formula  space group  system  functional  remark  result
CoRhPt<sub>2</sub>Cu<sub>2</sub>  Pmm2  cell parameters taken from CoRhNi<sub>2</sub>Cu<sub>2</sub>  PBEsol  -  electronic density of states near the Fermi level (within about 0.2 eV) 1.063 states/eV per atom; spin polarisation near the Fermi level -23.31 %; maximum site-projected spin moment 1.592 μB
Na<sub>3</sub>Cl<sub>2</sub>I  P-3m1  biaxial ε<sub>∥</sub> = +0.8%, (0001) plane  HSE06@PBE  -  calculated lowest direct band-gap energy E<sub>dir</sub> 3.895 eV
ordered Mg<sub>0.5</sub>Zn<sub>0.5</sub>O  P-4m2  biaxial ε<sub>∥</sub> = -2.4%, (110) plane  PBE+D3(BJ)  -  conduction-band effective mass 0.27 mₑ
ordered Hf<sub>0.5</sub>Ti<sub>0.5</sub>IrSi<sub>2</sub>  Pm  -  PET-MAD-S 1.6 (machine-learned potential)  -  minimum optical phonon frequency ω<sub>min</sub> at the Γ point (imaginary modes negative) 56.40 cm-1
anduoite (ruthenium diarsenide)  -  biaxial ε<sub>∥</sub> = +2.4%, (001) plane  PW91  without LO-TO splitting  ω<sub>max</sub>(Γ) 270 cm-1
TiCr<sub>2</sub>Si<sub>6</sub>  C222  -  SevenNet-l3i5 (machine-learned potential)  -  heat of formation -0.42 eV/atom
Hf3ZrO8  Amm2  -  SCAN  -  conduction-band effective mass 0.93 mₑ
IrSnO<sub>4</sub>  Cmmm  biaxial ε<sub>∥</sub> = +3%, (100) plane  MACE-MPA-0 (machine-learned potential)  -  strain energy per atom 25.07 meV/atom; average in-plane stress (σ<sub>xx</sub> + σ<sub>yy</sub>)/2 (tensile > 0) 10.45 GPa
PtTl<sub>4</sub>  Im-3m  -  r2SCAN  -  volume per atom 29.2 Å³ per atom
GaAlNAs  P-6m2  cell parameters taken from GaAlNP  r2SCAN  doubtful  electronic density of states near the Fermi level (within about 0.2 eV) 0.059 states/eV per atom
ordered W<sub>0.5</sub>Mo<sub>0.5</sub>Te<sub>2</sub>  -  2D sheet  PBE  -  average nearest-neighbor distance 2.737 Å; geometric thickness (center to center of the outermost atoms) 3.625 Å; a-axis length 3.556 Å; unit-cell parameter b 6.161 Å; average nearest-neighbor distance at the 3-coordinate Te site 2.738 Å
NiAs-type nickel monotelluride  -  biaxial ε<sub>∥</sub> = +0.5%, (0001) plane  PBEsol  -  calculated energy band gap 0.00 eV